{"compound": "Pb8Se3S3", "space_group": "C2/m", "method": "DFT (PBEsol)", "remark": "doubtful: the cell and its end members may not have kept one structure", "energy of mixing from Pb4S3 and Pb4Se3 in the R-3m structure [meV/atom]": 3.135}
{"compound": "Ag6ZnGa5", "space_group": "C2/m", "system": "neutral Ga vacancy defect (next to 6 Ag, 5 Ga and 1 Zn), calculated in a cell of 36 atoms", "method": "r2SCAN meta-GGA", "mean outward shift of the defect site's first shell of neighbours [Å]": -0.071, "largest shift of a host atom [Å]": 0.195}
{"compound": "SrCu7O12", "space_group": "Im-3", "system": "neutral Cu vacancy defect (4-fold site), 40-atom cell, chemical potentials of the pure elements", "method": "HSE06 hybrid DFT", "remark": "doubtful: it includes the strain energy of another functional's geometry", "defect formation energy [eV]": 6.4}
{"compound": "LaAuAl", "space_group": "Imm2", "system": "(100) surface plane, 4.6 Å thick film", "method": "HSE06 hybrid DFT", "work function [eV]": 3.3}
{"compound": "Nb4WMo3", "space_group": "P4/mmm", "system": "Cr dopant on a Mo site (site 1 of 2), 1 of 12 replaced", "method": "PET-OMat-S (machine-learned potential)", "substitution energy [eV]": 0.5}
{"compound": "MgY2Ag5", "space_group": "I4/mmm", "system": "neutral Ag vacancy defect (next to 8 Ag, 2 Mg and 4 Y), calculated in a cell of 32 atoms", "method": "DFT (PBEsol)", "density of states within about 0.4 eV of the Fermi level [states/eV per atom]": 0.569}
{"compound": "CuSO4", "space_group": "P-42c", "method": "PBEsol+DMFT", "largest lasting moment of a d shell in the paramagnet [μB]": 0.956, "largest instantaneous moment of a d shell [μB]": 0.983}
{"compound": "CV2", "space_group": "P-3m1", "system": "Ag substituting for V, 1 in 18", "method": "r2SCAN meta-GGA", "density of states within about 0.4 eV of the Fermi level [states/eV per atom]": 0.521}
{"compound": "Ti3VRu8Ni4", "space_group": "I4/mmm", "method": "vdW-DF2", "remark": "doubtful: it includes the strain energy of another functional's geometry", "energy of formation [eV/atom]": -0.2}
{"compound": "NiAl2O4", "space_group": "I41/amd", "system": "Si substituting for O, 1 in 16", "method": "r2SCAN meta-GGA", "remark": "doubtful: the run may have ended in a false, metastable or unconverged electronic or spin state", "substitution energy [eV]": 6.6}
{"compound": "ScIn3S6", "space_group": "P21/m", "system": "neutral S vacancy defect (site 5 of 6), calculated in a cell of 40 atoms", "method": "DFT (PBEsol)", "mean outward shift of the defect site's first shell of neighbours [Å]": 0.060, "largest shift of a host atom [Å]": 0.495}
{"compound": "In2GaAl3Sb6", "space_group": "Pm", "system": "neutral Ga-on-In antisite (site 1 of 2), 24-atom cell, chemical potentials of the pure elements", "method": "AM05", "remark": "doubtful: it includes the strain energy of another functional's geometry", "defect formation energy [eV]": -0.1}
{"compound": "TiFe4Zn", "space_group": "F-43m", "system": "Ag dopant on a Zn site, 1 of 4 replaced", "method": "PET-OMat-S (machine-learned potential)", "substitution energy [eV]": 0.8}
{"compound": "PtTeSeS3", "space_group": "P1", "method": "r2SCAN+D3(BJ)", "volume [Å³/atom]": 23}
{"compound": "La3AuS6", "space_group": "P-1", "system": "(110) surface plane, 10.7 Å thick film", "method": "PBEsol+D3", "remark": "doubtful: the cells may differ in a second way, such as a distortion that only some of them made, so their differences needn't come from the stated change", "ionization energy [eV]": 5.2}
{"compound": "Au4Ag", "space_group": "I4/mmm", "system": "Mg dopant on an Ag site, 1 of 5 replaced", "method": "HSE06 hybrid DFT", "remark": "doubtful", "substitution energy [eV]": -1.3}
{"compound": "In4GaAs2Sb3", "space_group": "I-4m2", "system": "(100) surface plane, 4.4 Å thick film", "method": "r2SCAN+D3(BJ)", "ionization energy [eV]": 4.9}
{"compound": "In7P6As", "space_group": "R3m", "method": "r2SCAN meta-GGA", "computed widest gap near the Fermi level [eV]": 0.746, "computed gap between filled and empty levels [eV]": 0.746}
{"compound": "La2Y3Bi4Sb", "space_group": "Imm2", "method": "SCAN", "density of states within about 0.4 eV of the Fermi level [states/eV per atom]": 0.158}
{"compound": "Al2Se5", "space_group": "C2/m", "system": "sheet, 4 layers", "method": "r2SCAN+D3(BJ)", "electron affinity [eV]": 3.9}
{"compound": "cubic In2Ge2O7", "method": "MACE-MPA-0 (machine-learned potential)", "energy of formation [eV/atom]": -1.8}
{"compound": "Mn3Ni", "space_group": "P63/mmc", "system": "(10-10) surface plane, 12.8 Å thick film", "method": "DFT-LDA", "work function [eV]": 4.8}
{"compound": "Y2NiGe6", "space_group": "Amm2", "system": "(010) surface plane, 7.9 Å thick film", "method": "r2SCAN+SOC", "work function [eV]": 4.2}
{"compound": "Ta5Rh", "space_group": "P4/mmm", "method": "DFT (PBEsol)", "bulk modulus [GPa]": 225}